Simulation summary

a single B adatom on Zn(0001)
functional: RPBE
remark: not checked against measurements; the adatom is metastable, as it's lower once it enters or rearranges the surface; the adatom is partly embedded, or the surface buckles under it
adsorption energy from the free atom (negative if bound): -3.125 eV

individual Ti atom on an uncovered RuAl(110) substrate
functional: r2SCAN+rVV10
remark: this method missed its lab check on metal adatoms; the slab's magnetism may be an artefact
adsorption energy from the free atom (negative if bound): -5.601 eV

individual Ta adatom on Ru(0001) at +3% (tensile) in-plane biaxial strain
functional: r2SCAN+rVV10
remark: this method missed its lab check on metal adatoms
adsorption energy from the free atom (negative if bound): -8.267 eV

individual Al adatom on Mo(110) at +1.5% (tensile) in-plane biaxial strain
functional: r2SCAN+rVV10
remark: this method missed its lab check on metal adatoms
adsorption energy from the free atom (negative if bound): -4.269 eV

Pt adatom on Rh(110)
functional: DFT (PBEsol)
remark: the same calculation in r2SCAN+rVV10 missed its lab check on metal adatoms
adsorption energy from the free atom (negative if bound): -6.299 eV

one Na adatom on 4H-polytype SiC(0001) with every top Si capped by one H
functional: rev-vdW-DF2
remark: the same calculation in r2SCAN+rVV10 missed its lab check on metal adatoms
adsorption energy from the free atom (negative if bound): -0.253 eV

individual boron adatom on the surface of monolayer 1T-SnS2
functional: HSE06+D3(BJ)//r2SCAN+rVV10
remark: not checked against measurements; may depend on the cell and k-mesh
adsorption energy from the free atom (negative if bound): -5.104 eV

individual Zn atom on an uncovered NiAl(110) substrate
functional: RPBE
remark: the same calculation in r2SCAN+rVV10 missed its lab check on metal adatoms
adsorption energy from the free atom (negative if bound): -0.665 eV

a single Co adatom on graphene under 3% of biaxial tension
functional: r2SCAN+rVV10
remark: this method missed its lab check on metal adatoms
adsorption energy from the free atom (negative if bound): -1.035 eV

Bi adatom on Hf(0001)
functional: DFT (PBEsol)
remark: the same calculation in r2SCAN+rVV10 missed its lab check on metal adatoms
adsorption energy from the free atom (negative if bound): -4.288 eV

single Re atom on pristine α-Al2O3(0001)
functional: DFT (PBEsol)
remark: the same calculation in r2SCAN+rVV10 missed its lab check on metal adatoms
adsorption energy from the free atom (negative if bound): -1.494 eV

individual In atom on an uncovered AlN(10-10) substrate
functional: HSE06+D3(BJ)//r2SCAN+rVV10
remark: the same calculation in r2SCAN+rVV10 missed its lab check on metal adatoms; D3's coefficients switch near this geometry
adsorption energy from the free atom (negative if bound): -2.228 eV